Ni8O7 [Pmmm, no. 47]
functional: r²SCAN
calculated band gap: 1.10 eV

MgLi4O3 [R-3m, no. 166]
functional: HSE06
calculated band gap: 6.86 eV

BiNa2SbSe4 [P2/m, no. 10]
functional: HSE06
calculated band gap: 1.33 eV

CuPt2B [Cmcm, no. 63]
functional: r²SCAN
calculated band gap: 0.00 eV